DFT results

TiRu2NbO8 in Cmmm, neutral H interstitial, 24-atom cell
functional: PBEsol
mean density of states in a window of roughly ±0.4 eV centred on E_F: 0.509 states/eV per atom
spin polarisation near the Fermi level: -20.84 %
total spin magnetic moment of the cell: 3.227 μB
largest single-site spin moment (m_max): 0.499 μB

TaVNbN3 in P3
functional: PET-OMat-S (machine-learned potential)
polycrystalline shear modulus in the Voigt-Reuss-Hill approximation: 154.7 GPa
modulus of elasticity (Hill average): 393.2 GPa
max. Γ phonon freq. (computed cell): 684.7 cm-1
enthalpy of mixing ΔH_mix from the P-62m end members Ta2NbN3 and V2NbN3: 9.445 meV/atom
ν_VRH: 0.271
v_L (polycrystal): 7.297 km s⁻¹